Calculated properties

Compound & Symmetry & Case & Method & Remark & Result & observed \\
\hline
TaW$_6$ & - & (10-10)-oriented film, slab thickness ca. 10 Å, Miller indices {541} in the underlying cubic lattice, Nb substitution at the outermost W positions & HSE06 & - & calculated band-gap energy 0.00 eV & - \\
monoclinic BaCO$_3$ & - & neutral $\mathrm{Cu_{i}}$, 40-atom supercell, referenced to the pure elements & HSE06 & - & defect formation enthalpy ΔH$_f$ 4.13 eV & - \\
SnGe7C2 & I-4m2 & (100) surface, 7.4 Å film & LDA & - & electron work function 4.59 eV & - \\
Cr$_2$TiZr$_2$N$_5$ & R3m & neutral $\mathrm{V_{Zr}}$ (site 1 of 2), 40-atom supercell, referenced to the pure elements & MACE-MPA-0 (machine-learned potential) & not the ground state & defect formation enthalpy ΔH$_f$ 2.68 eV & - \\
L12 Fe$_3$Pt & Pm-3m & - & HSE06 & - & electronic DOS in a window of about ±0.4 eV centered on the Fermi energy 0.620 states/eV per atom; DOS spin polarization near E$_F$ -72.36 %; maximum atom-resolved spin moment 3.299 Bohr magnetons & ordered moment 2.7 μB (Cu3Au type, for Fe, 4.2 K, atomically ordered) \\
V$_2$CS$_2$ & P-3m1 & neutral $\mathrm{S_{C}}$, supercell size: 35 atoms & r²SCAN+D3(BJ) & - & mean radial displacement of the defect's first coordination shell (positive outward) 0.206 Å; largest displacement magnitude among host-lattice atoms 0.212 Å & - \\
BaSr$_3$Ni$_2$Bi$_2$O$_{12}$ & P-4m2 & - & PBEsol & doubtful: the cell and its end members may not have kept one structure & ΔE$_{mix}$ vs. Fm-3m Ba$_2$NiBiO$_6$ and Fm-3m Sr$_2$NiBiO$_6$ 0.697 meV atom⁻¹ & - \\
AgCuSnTe$_3$(010) & P2$_1$/m & slab thickness = 4.3 Å & HSE06 & doubtful: this k-mesh is coarse for a metal & conduction band minimum below the vacuum level 4.41 eV & - \\
TaWSe$_4$ & Pmma & neutral $\mathrm{V_{Se}}$ (next to 2 Ta and 1 W), 24-atom supercell, referenced to the pure elements & r2SCAN & doubtful: it includes the strain energy of another functional's geometry & defect formation enthalpy ΔH$_f$ 2.67 eV & - \\
RbC(010) & Pnma & slab thickness = 4.7 Å & PBEsol & - & calculated band-gap energy 2.30 eV & - \\
RhPd$_2$In$_6$(11-20) & P-3m1 & slab thickness = 6.7 Å & r2SCAN & - & average nearest-neighbor distance 2.709 Å; height difference between the highest and lowest nuclei in the film 4.722 Å; minimum atomic pair distance r$_{min}$ 2.678 Å & - \\
Mo$_3$VSe$_8$ & Pmm2 & - & HSE06 & doubtful: the cells may be in different spin or electronic states, so their differences needn't come from the stated change & electronic DOS in a window of about ±0.4 eV centered on the Fermi energy 0.236 states/eV per atom & - \\